Computed values

When Cl on C's site at the Si core of the basal 30° Shockley partial in hexagonal SiC (carborundum) (P6_3mc) (4H polytype, Burgers vector 1/3⟨1-100⟩, line along ⟨11-20⟩, glide plane (0001), core structure: glide set, with its core atoms paired along the line, one defect per 12.3 Å of line) is calculated with r²SCAN, the nearest-neighbor distance of Cl in bulk, q = +3 is 2.28 Å and the Löwdin partial charge of Cl in the bulk for the +3 charge state is 0.12 e.